DFT results

Task: estimate the r2SCAN+U result for MoKCs2F6 in #225.
Answer: energy of formation -3.04 eV/atom

Q: What does r2SCAN+rVV10 give for GaRh2NaP in #63?
A: The net moment is 0.00 μB/atom.